- CoFCl, neutral cobalt vacancy defect in a sheet, 36-atom supercell: DFT-PBEsol net spin moment of the cell 35 μB, largest spin moment on one atom 2.610 μB
- TlAuS2 in P4/mbm, #127, cobalt-for-gold substitution, 1-in-8 replacement: DFT-r2SCAN net spin moment of the cell 2 μB, largest spin moment on one atom 1.740 μB
- Ti4Pb3SrO12 in Amm2, #38, indium-for-lead substitution (site 1 of 3), 1-in-6 replacement: DFT-r2SCAN net spin moment of the cell 1 μB, largest spin moment on one atom 0.244 μB
- Fe2BiScO6 in Amm2, #38, neutral scandium antisite on the iron site, 30-atom supercell: DFT (LDA) (remark: not the ground state) net spin moment of the cell 25 μB, largest spin moment on one atom 3.873 μB
- CsK2Cu3Sb2 in R-3m, neutral Sb vacancy, 32-atom cell: DFT-HSE06 (remark: doubtful) net spin moment of the cell 1 μB
- Li3N in P6/mmm, #191, carbon-for-nitrogen substitution, 1-in-8 replacement: LAK net spin moment of the cell 1 μB, largest spin moment on one atom 0.389 μB
- cristobalite-like GeSe2 in I-42d, #122, rhodium-for-germanium substitution, 1-in-10 replacement: vdW-DF2 (remark: doubtful: the moment doesn't fit the electron count, so bands are partly filled on this k-mesh) net spin moment of the cell 0.872 μB, largest spin moment on one atom 0.386 μB
- Fe3Ge in Pm-3m, #221, palladium-for-germanium substitution, 1-in-8 replacement: DFT-HSE06 (remark: doubtful) net spin moment of the cell 70.47 μB
- Tl2PdF6 in P-3m1, #164, lead-for-thallium substitution, 1-in-6 replacement: DFT-PBEsol net spin moment of the cell 1 μB, largest spin moment on one atom 0.187 μB
- Ge3PO4F3 in P1, neutral F interstitial, 33-atom cell: WC net spin moment of the cell 1 μB, largest spin moment on one atom 0.468 μB
- ordered Sn0.3Ge0.1Si0.6 in Cm, #8, bismuth-for-silicon substitution (site 3 of 6), 1-in-18 replacement: DFT-r2SCAN (remark: doubtful) net spin moment of the cell 0.375 μB, largest spin moment on one atom 0.044 μB
- MgSiO3 post-perovskite, palladium-for-magnesium substitution, 1-in-12 replacement: DFT-PBEsol net spin moment of the cell 2 μB, largest spin moment on one atom 1.184 μB
- Al3P2Sb in I-4m2, Ge substituting for Al (next to 2 P and 2 Sb), 1 in 15: DFT-r2SCAN net spin moment of the cell 1 μB, largest spin moment on one atom 0.135 μB
- AgC6F5 in Cmcm, #63, boron-for-carbon substitution (site 1 of 4), doped with 4.17% boron: rVV10 net spin moment of the cell 1 μB, largest spin moment on one atom 0.116 μB
- Zn3Mg3S4Se2 in Cm, #8, aluminum-for-zinc substitution (site 1 of 3), doped with 11.1% aluminum: DFT-HSE06 (remark: doubtful) net spin moment of the cell 0.500 μB, largest spin moment on one atom 0.044 μB
- Ga6P3As2Sb in Pmm2, #25, neutral gallium vacancy defect (site 1 of 6), 24-atom supercell: AM05 (remark: doubtful) net spin moment of the cell 0.028 μB, largest spin moment on one atom 0.009 μB
- baddeleyite TiO2, copper-for-titanium substitution, 1-in-8 replacement: DFT (LDA) net spin moment of the cell 1 μB, largest spin moment on one atom 0.394 μB
- Sr2CaO3 in P-3m1, Rb substituting for Sr, 1 in 8: r2SCAN+D4 net spin moment of the cell 1 μB, largest spin moment on one atom 0.141 μB
- TlKCl2 in R3m, #160, barium-for-potassium substitution, 1-in-7 replacement: DFT-r2SCAN net spin moment of the cell 1 μB, largest spin moment on one atom 0.129 μB
- WO3 in Pm-3m, Mn substituting for W, 1 in 8: DFT-PBEsol (remark: doubtful: the moment doesn't fit the electron count, so bands are partly filled on this k-mesh) net spin moment of the cell 1.668 μB, largest spin moment on one atom 1.946 μB
- Ge7Si9 in Cm, neutral Si vacancy (site 1 of 9), 48-atom cell: DFT-PBEsol (remark: doubtful) net spin moment of the cell 0.500 μB, largest spin moment on one atom 0.117 μB
- wurtzite ZnS in P63mc, #186, palladium-for-zinc substitution, 1-in-18 replacement: DFT-r2SCAN net spin moment of the cell 2 μB, largest spin moment on one atom 0.934 μB
- WMn2Ba3O9 in P-3m1, #164, neutral manganese vacancy defect, 30-atom supercell: DFT-PBEsol net spin moment of the cell 9 μB, largest spin moment on one atom 2.636 μB
- AgCu2PS4 in Pmn21, Co substituting for Ag, 1 in 4: DFT-r2SCAN net spin moment of the cell 2 μB, largest spin moment on one atom 1.801 μB
- K2RbCs3Sb2 in P3m1, #156, barium-for-potassium substitution (site 1 of 2), 1-in-8 replacement: r2SCAN+D4 (remark: doubtful: the moment doesn't fit the electron count, so bands are partly filled on this k-mesh) net spin moment of the cell 0.750 μB, largest spin moment on one atom 0.130 μB
- cubic double perovskite InKCs2Cl6, cadmium-for-indium substitution, 1-in-4 replacement: rMS-RPBEl net spin moment of the cell 0.998 μB, largest spin moment on one atom 0.111 μB
- chalcopyrite ZnSiAs2, hafnium-for-zinc substitution, doped with 25% hafnium: PBEsol+SOC (remark: doubtful) net spin moment of the cell 0.172 μB, largest spin moment on one atom 0.050 μB
- Al2GaBAs4 in R3m, #160, neutral aluminum vacancy defect (site 1 of 2), 32-atom supercell: PBEsol+D3 (remark: doubtful) net spin moment of the cell 0.991 μB
- MnS2O6F2 in P-3, #147, neutral sulfur vacancy defect, 33-atom supercell: PBEsol+SOC (remark: doubtful) net spin moment of the cell 8.996 μB, largest spin moment on one atom 3.145 μB, largest orbital moment on one atom, in size 0.017 μB
- Al4GaInSb6 in Pm, #6, neutral indium vacancy defect, 48-atom supercell: DFT-r2SCAN (remark: doubtful) net spin moment of the cell 0.253 μB, largest spin moment on one atom 0.060 μB
- AlGaInSb3 in P2, #3, titanium-for-indium substitution, 1-in-4 replacement: MS1 net spin moment of the cell 1 μB, largest spin moment on one atom 0.937 μB
- Sr2SiCN4 in C2/m, Sb substituting for Si, 1 in 4: MS2 net spin moment of the cell 1 μB, largest spin moment on one atom 0.209 μB